* MnInNO (Pmc21), on the lattice of MgInNO: r2SCAN meta-GGA lowest optical-branch frequency at the BZ center (negative for an imaginary mode) 63.62 cm⁻¹
* Sc2ZrZn (P4mm): vdW-DF3-opt2 DOS near EF (about ±0.2 eV) 1.324 states/eV per atom, mean Fermi velocity ⟨vF⟩ 1.859 10⁵ m/s
* Fe2Mn2Al (R-3m): PBEsol+SOC magnetic moment 2.03 μ_B/atom
* TaNbCu3Al3 (P4mm): DFT-LDA volume per atom 14.2 Å³ per atom
* Sr2Co2OSe2F2 (I4/mmm), at 12 gigapascals: DFT-LDA (remark: doubtful) DOS near EF (about ±0.2 eV) 0.667 states/eV per atom
* V3Al (P4/mmm), -1.6% biaxial strain in the (100) plane: r2SCAN meta-GGA volume per atom 13.5 Å³ per atom
* ordered In0.75Ga0.25Sb (P-43m): HSE06 hybrid DFT calculated electronic band gap 0.28 eV
* SrLaO4 (Cm), (100) biaxial strain, ε = +0.75%: SOGGA strain energy 0.403 meV/atom, average in-plane stress (tensile positive) 0.644 GPa
* HfPtSSe3 (P3m1): rVV10 stiffness matrix element C33 36.75 GPa, stiffness matrix element C44 12.48 GPa, ν_VRH 0.251
* CaTe2 (I4/mcm): DFT (PBEsol) (remark: doubtful: differences from other cells or methods may come from unequal k-meshes, smearings or other settings) orientation-averaged linear thermal expansion coefficient αL(300 K) 19.30 10⁻⁶/K, Grüneisen constant γ at 300 K 1.714
* Cu3Au3As2 (Fmmm): r2SCAN+D3(BJ) (remark: doubtful) mean electronic dielectric constant ε∞ 10.36, static refractive index n(0) averaged over directions 3.218
* AlSCl (P3m1), uniaxial strain ∥ [1-100]: +0.5%: HSE06+BSE Eb (lowest direct exciton) 0.452 eV, optical gap (lowest bright exciton) 4.629 eV, index of refraction n at a wavelength of 589 nm accounting for electron-hole attraction 2.080
* dhcp palladium, uniaxial strain ∥ [11-20]: -1.6%: r2SCAN meta-GGA (remark: without LO-TO splitting) ω_max(Γ) 219 cm⁻¹
* Ti4CN3 (P2/m): HSE06 hybrid DFT DOS near EF (about ±0.2 eV) 0.258 states/eV per atom
* CaClI (C2/m): G0W0+BSE Eb (lowest direct exciton) 1.035 eV, optical gap (lowest bright exciton) 5.901 eV, index of refraction n at a wavelength of 589 nm accounting for electron-hole attraction 1.845
* VRuCo2 (P4/mmm): DFT (PBEsol) enthalpy of formation -0.17 eV per atom
* BeCdSi2P4 (I-4): PET-OMat-S (machine-learned potential) stiffness matrix element C44 64.71 GPa, maximum zone-centre phonon frequency ω_max of the modelled cell 516.9 cm⁻¹, ν_VRH 0.247, polycrystalline longitudinal sound velocity 6.755 km/s, transverse sound velocity vt of the polycrystalline aggregate 3.913 km/s, ΘD (elastic) 483.1 K
* Cs2PbCl2At2 (I4/mmm): r2SCAN meta-GGA εs 10.9
* Ba4AsSe2Br (P2/m): r2SCAN meta-GGA effective mass of electrons 0.42 m0
* In2Ga2NSb3 (P3m1): PET-OMAD-S (machine-learned potential) compression modulus 54 GPa
* gallium(II) oxide (GaO) (Immm), at 8 gigapascals: HSE06 hybrid DFT calculated electronic band gap 3.61 eV
* Pb3O4 (Pbam): revTPSS calculated smallest valence-to-conduction band gap at the same k-point 1.654 eV
* HfMo2Si6 (C222): HSE06 hybrid DFT calculated electronic band gap 0.00 eV
* ZrPd2Cd (Fm-3m), on the lattice of ZrPd2In: TM DOS near EF (about ±0.2 eV) 0.662 states/eV per atom, mean Fermi velocity ⟨vF⟩ 4.867 10⁵ m/s